DFT results

Crystal & Case & Theory & Remark & Result \\
\hline
SiMe4 adsorbed on Ru(0001), with a quarter layer of O in hcp hollows (2×2) & coverage 0.99 per nm², intact & r2SCAN+rVV10 & not checked against measurements & E_slab+ads − E_slab − E_ads,free -0.82 eV \\
EtCOOH adsorbed on amorphous HfO2 with 6.7 OH per nm² & coverage 0.84 per nm², intact & HSE06-D3//r2SCAN+rVV10 & not checked against measurements; one small patch, and a learned potential made the glass & E_slab+ads − E_slab − E_ads,free -1.48 eV \\
SiH3(NiPr2) adsorbed on 4H-SiC(0001), with one OH on each top Si atom & coverage 1.02 per nm², intact & r2SCAN+rVV10 & not checked against measurements; an idealized termination & E_slab+ads − E_slab − E_ads,free -0.55 eV \\
HNEt2 adsorbed on fluorinated α-Al2O3(0001), with 15.3 bridging F per nm² & coverage 0.73 per nm², intact & r2SCAN+rVV10 & not checked against measurements & E_slab+ads − E_slab − E_ads,free -0.41 eV \\
SiHMe3 adsorbed on bare InP(110) & coverage 0.68 per nm², intact & HSE06-D3//r2SCAN+rVV10 & the same calculation in r2SCAN+rVV10 missed its lab check & E_slab+ads − E_slab − E_ads,free -0.83 eV \\
InMe3 adsorbed on α-quartz SiO2(0001) with 9.7 geminal silanols per nm² & coverage 0.70 per nm², intact & ωB97M-V//r2SCAN+rVV10 & the same calculation in r2SCAN+rVV10 missed its lab check & E_slab+ads − E_slab − E_ads,free -0.74 eV \\
adsorbed COF₂ on bare Cu(111) & coverage 1.14 per nm², intact & rev-vdW-DF2 & the same calculation in r2SCAN+rVV10 missed its lab check & E_slab+ads − E_slab − E_ads,free -0.17 eV \\
cyclo[C(CH2CH3)CH2CH2CH2CH] adsorbed on Ni/Si-terminated NiSi(010) (axes b < a < c) & - & optB88-vdW//rev-vdW-DF2 & the same calculation in rev-vdW-DF2 missed its lab check & chemisorption or physisorption energy (negative if bound) -1.93 eV; energy of formation from CH₄(g) and H₂(g) 3.94 eV \\
Si-terminated HfSi(210) (lattice constants b < c < a) with adsorbed Si₂Cl₆ & - & RPBE//rev-vdW-DF2 & the same calculation in rev-vdW-DF2 missed its lab check; a pose with a barely broken bond is lower; some starts fell apart, so it may be short-lived & chemisorption or physisorption energy (negative if bound) 0.33 eV; ΔE_f (vs. HCl(g), SiH₄(g), H₂(g)) -3.68 eV \\
atomic H/IrO₂(110), clean surface & coverage 0.83 per nm² & r2SCAN+rVV10 & this method missed its lab check; the thin slab distorts & E_slab+ads − E_slab − E_ads,free -3.82 eV; adsorption energy referenced to half a gas-phase H₂ molecule -1.48 eV \\
AlH₂Cl* on Al-terminated Al₃Ta(110) & - & optB88-vdW//rev-vdW-DF2 & the same calculation in rev-vdW-DF2 missed its lab check & chemisorption or physisorption energy (negative if bound) -2.06 eV; formation energy, ΔE_form, using solid Al, HCl gas and H₂ gas as references -2.45 eV \\
HBr adsorbed on NH₂/NH₃-terminated AlN(0001), 3 NH₂ and 1 NH₃ per 4 top Al atoms & coverage 1.00 per nm², intact & RPBE-D3//r2SCAN+rVV10 & not checked against measurements; the slab has an unscreened polarization field; at best metastable, as a reacted form is lower in r2SCAN+rVV10 & E_slab+ads − E_slab − E_ads,free -0.22 eV \\
AlH3(N(CH3)3) adsorbed on Al-terminated RuAl(100) precovered with 14.9 Al per nm² & 1.07 nm² cell & rev-vdW-DF2 & this method missed its lab check on clean surfaces; a bond is so stretched that an adsorbate may be little more than its pieces; an adsorbed state may be short-lived; the layer is metastable & chemisorption or physisorption energy (negative if bound) -1.06 eV; change in adsorbate binding energy from the clean surface (positive = weakened, negative = strengthened) 1.05 eV \\
SiH₃OCH(CH₃)₂ adsorbate on the silicon-terminated (111) face of TiSi₂ in the C54 structure & - & optB88-vdW//rev-vdW-DF2 & the same calculation in rev-vdW-DF2 missed its lab check & chemisorption or physisorption energy (negative if bound) -0.73 eV; formation energy w.r.t. CH₄(g) + H₂O(g) + SiH₄(g) + H₂(g) 0.64 eV \\
C2H6 adsorbed on Mo(110) & - & RPBE//rev-vdW-DF2 & the same calculation in rev-vdW-DF2 missed its lab check & chemisorption or physisorption energy (negative if bound) 0.21 eV; energy of formation from CH₄(g) and H₂(g) 1.04 eV \\
SiMe3Cl adsorbed on Ge(100)-(2×1), with one Cl on each dimer atom & coverage 0.78 per nm², intact & rev-vdW-DF2//r2SCAN+rVV10 & not checked against measurements & E_slab+ads − E_slab − E_ads,free -0.27 eV \\
CH₄/monolayer WSe₂, freestanding & coverage 0.66 per nm², intact & rev-vdW-DF2//r2SCAN+rVV10 & not checked against measurements & E_slab+ads − E_slab − E_ads,free -0.11 eV \\
CH₃ on bare CoSi₂(111) terminated by a Si-Co-Si trilayer & coverage 0.91 per nm², intact & r2SCAN+rVV10 & not checked against measurements & E_slab+ads − E_slab − E_ads,free -2.39 eV \\
SiH₂Cl₂ adsorbed on silicon (100)-(2×1) with one NH₂ and one H on every dimer, the NH₂ groups lined up on the same side of the row & coverage 0.85 per nm², intact & ωB97M-V//r2SCAN+rVV10 & not checked against measurements; at best metastable, as a reacted form is lower in r2SCAN+rVV10 & E_slab+ads − E_slab − E_ads,free -0.55 eV \\
cyclo[CH2CH2CH2CH2CH2] adsorbed on Al-terminated γ-TiAl(110) & - & RPBE//rev-vdW-DF2 & the same calculation in rev-vdW-DF2 missed its lab check & chemisorption or physisorption energy (negative if bound) 0.15 eV; energy of formation from CH₄(g) and H₂(g) 4.26 eV \\
SiH₂I₂ on substrate-free monolayer h-BN & coverage 0.74 per nm², intact & rev-vdW-DF2//r2SCAN+rVV10 & not checked against measurements & E_slab+ads − E_slab − E_ads,free -0.38 eV \\
CHF3 adsorbed on TiN(111), with a full layer of O in the places of the next N, and H on one O in three & coverage 1.08 per nm², intact & vdW-DF2 & not checked against measurements; an idealized termination & E_slab+ads − E_slab − E_ads,free -0.38 eV \\
CoCp2 adsorbed on hydroxylated hexagonal La2O3(0001), with 10.0 OH per nm² & coverage 0.83 per nm², intact & HSE06-D3//r2SCAN+rVV10 & not checked against measurements; one of several forms of this termination; the surface is metastable, as it has a lower form & E_slab+ads − E_slab − E_ads,free -0.94 eV \\
CH3CHCH2 adsorbed on Ir(211) & - & optB88-vdW//rev-vdW-DF2 & the same calculation in rev-vdW-DF2 missed its lab check & chemisorption or physisorption energy (negative if bound) -1.96 eV; energy of formation from CH₄(g) and H₂(g) 0.84 eV \\
Al(CH3CH(CH2)CH3)2(EtCp) adsorbed on Al/Co-terminated CoAl(110) & - & optB88-vdW//rev-vdW-DF2 & the same calculation in rev-vdW-DF2 missed its lab check; the program warned about an electronic state & chemisorption or physisorption energy (negative if bound) -2.92 eV; formation energy, ΔE_form, using solid Al, CH₄ gas and H₂ gas as references 8.90 eV \\
adsorbed NH₃ on a hydroxylated wurtzite ZnO(10-10) slab with 3.0 terminal OH, 3.0 bridging OH and 3.0 H₂O per square nanometre & coverage 0.75 per nm², intact & RPBE-D3//r2SCAN+rVV10 & not checked against measurements & E_slab+ads − E_slab − E_ads,free -0.48 eV \\
acetylacetone (enol) adsorbed on bare anatase TiO2(101) & coverage 0.86 per nm², intact & HSE06-D3//r2SCAN+rVV10 & - & E_slab+ads − E_slab − E_ads,free -1.33 eV \\
C₂H₆ on θ-TaN(0001) with a full NH layer in place of the next N layer & coverage 1.12 per nm², intact & rev-vdW-DF2 & not checked against measurements; an idealized termination & E_slab+ads − E_slab − E_ads,free -0.21 eV \\
HN(CH₃)₂* on Si-terminated Mo₅Si₃(110) & - & r2SCAN+rVV10//rev-vdW-DF2 & the same calculation in rev-vdW-DF2 missed its lab check & chemisorption or physisorption energy (negative if bound) -1.18 eV; ΔE_f (vs. CH₄(g), NH₃(g), H₂(g)) 0.93 eV \\
SiMeCl3 adsorbed on β-Si3N4(0001) with 6.0 NH2 and 6.0 NH per nm² & coverage 0.67 per nm², intact & ωB97M-V//r2SCAN+rVV10 & not checked against measurements & E_slab+ads − E_slab − E_ads,free -0.47 eV \\
adsorbed SF₆ on the hydroxylated (-111) surface of monoclinic ZrO₂, with 4.5 bridging OH groups per nm² & coverage 0.75 per nm², intact & RPBE-D3//r2SCAN+rVV10 & not checked against measurements & E_slab+ads − E_slab − E_ads,free -0.24 eV \\
EtCpH adsorbed on Ru/Si-terminated CsCl-type RuSi(110) & EtCpH: 1-ethylcyclopentadiene & rev-vdW-DF2 & this method missed its lab check & chemisorption or physisorption energy (negative if bound) -1.45 eV; energy of formation from CH₄(g) and H₂(g) 5.65 eV \\